Calculated properties

Task: estimate the mBEEF result for the neutral point defect V_{Ba} (site 1 of 2) in trigonal LiBa3Ru2O9 (P-3m1, no. 164) (30-atom cell).
Answer: DOS within ~0.4 eV of EF 0.594 states/eV per atom

Task: estimate the LDA result for the (100) surface of MgLaCu2Al (I-4m2) (8.3 Å film) (remark: doubtful: it includes the strain energy of another functional's geometry).
Answer: specific surface energy 1.20 J m⁻²

Q: What does r²SCAN+SOC give for the neutral point defect Sc_{Ga} (site 2 of 3) in orthorhombic Sc4PdGa3 (Pmm2, no. 25) (32-atom cell, from the pure elements) (remark: doubtful: it includes the strain energy of another functional's geometry)?
A: The energy of formation is 1.88 eV.

Task: estimate the HSE result for monoclinic Hf3Ta3Ir10 (P2/m, no. 10).
Answer: theoretical Eg 0.00 eV

Task: estimate the HISS result for an orthorhombic KCuS(001) slab (Pnma, no. 62) (12.4 Å film).
Answer: ionisation energy 5.02 eV

Task: estimate the PET-OMat-S (machine-learned potential) result for the point defect Cd_{Cu} in cubic Pt7Cu (Fm-3m, no. 225) (1 in 4).
Answer: substitutional energy -0.34 eV

Task: estimate the GGA-PBEsol result for the neutral point defect Ga_{In} in orthorhombic ordered In0.5Ga0.5S0.5Se0.5 (Pmn21, no. 31) (32-atom cell).
Answer: mean outward relaxation of the nearest neighbours around the defect -0.134 Å and largest host-atom relaxation distance 0.188 Å

Q: What does r²SCAN give for monoclinic V2Se3 (P21/m, no. 11)?
A: The theoretical Eg is 0.00 eV.

Task: estimate the GGA-PBEsol result for the point defect Pt_{Ni} (site 1 of 4) in tetragonal Mn3Fe3Co2Ni4 (P4mm, no. 99) (25% Pt) (remark: doubtful).
Answer: total spin magnetic moment of the cell 12.95 μ_B

Task: estimate the r²SCAN result for the point defect S_{Br} (site 2 of 3) in a sheet of AuAlClBr3 (1 in 18) (remark: doubtful).
Answer: ionisation energy 6.90 eV

Task: estimate the HSE result for tetragonal MgLa2Zn4Si3 (P-4m2, no. 115).
Answer: formation enthalpy -0.45 eV/atom

Task: estimate the HLE16 result for the point defect Zr_{In} in tetragonal CuInTe2 (copper indium telluride) (I-42d, no. 122) (1 in 10).
Answer: total spin magnetic moment of the cell 1.001 μ_B and largest on-site spin moment 0.922 μ_B